Simulation summary

| formula | space group | case | method | remark | result |
|---|---|---|---|---|---|
| clean (-111) face of HfO2 in the monoclinic phase | - | C atom (bonded to 3 H and N; one of 6 alike) of intact adsorbed SiH(NMe2)3, adsorption density 0.76 nm⁻² | HSE06 ΔSCF on r²SCAN+rVV10 geometries | its lab check passed, but had no case like this | core-level C 1s binding energy (from the vacuum level of the adsorbate-free surface, calibrated to one measured line) 290.83 eV |
| BN | F-43m | S on N's site next to interstitial H, charge +1, spin 1/2, about Cs symmetry, nucleus: S with 4 B at 1.72 to 1.80 Å, part of the defect, 1.72 Å from the atom with the most spin | DD-PBE0 on HSE06 geometries | this charge is never the stable one | quadrupole coupling eQVzz/h of ³³S -3.41 MHz; net spin on the atom (in its Voronoi cell) 0.035 electrons |
| reaction MoCp(CO)2(NO)* → Mo(cyclo[CCHCHCHCH])(CO)2(NO)* + H* on Mo(111) | - | - | optB88-vdW//rev-vdW-DF2 | the same calculation in rev-vdW-DF2 missed its lab check; an adsorbate's ring lies on the surface, and has nearly left its metal; the barrier may be too low, as DFT didn't follow the whole path; it probably has a faster way to split | activation barrier from the adsorbed reactant 1.03 eV |
| a-InGaO (In:Ga = 2:1) | - | Ga atom (bonded to 4 O at 1.83 to 1.89 Å) (the lower in coupling of 2 such), melt-quench model no. 3, without defects | LAK on r²SCAN geometries | such values missed their lab check; a learned potential made the glass | quadrupole coupling C_Q of ⁷¹Ga -16.2 MHz |
| hexagonal palladium silicide | P-62m | V(Pd) migration, native-atom diffusion, not impurity diffusion | optB86b-vdW on r²SCAN geometries | not checked against measurements; a lower resting form in this method isn't counted; activation energies built on it missed their lab check | migration barrier (in all three dimensions) 1.02 eV |
| Ag-doped (11-22)[1-100] symmetric tilt GB in hcp Ru | - | 1 solute atom per 0.95 nm² | r²SCAN | not checked against measurements; the host has moments that may be an artifact | free-surface segregation energy from a substitutional site in bulk Ru (negative if bound) (solute at its most stable site on either fracture surface) -2.38 eV |
| ZrCl4* + AlH2* → AlH2Cl* + ZrCl3* over Al-terminated ZrAl3(110) in the D0_23 structure | - | - | RPBE//rev-vdW-DF2 | this method puts whole depositions too far uphill | reaction energy (each species adsorbed separately) 0.15 eV |
| shorted thin-film capacitor of wurtzite-structured Al0.67Sc0.33N(0001) with Ti-terminated TiN(111) as top and bottom electrodes | - | 8 cation planes thick, ordered alloy with zigzag chains of the rarer cation, rock-salt TiN strained to fit the film, abrupt single-domain model, polarized from bottom to top, with one added N atom in the layer of cation plane 3 from the bottom, one per 55 Å², neutral cell | r²SCAN+rVV10 | not checked against measurements; the electrode is strained by up to 5.6% | distance from the added N to the nearest Sc (after relaxation) 2.08 Å; distance from the added N to the nearest N (after relaxation) 1.48 Å; distance from the added N to the nearest Al (after relaxation) 1.84 Å |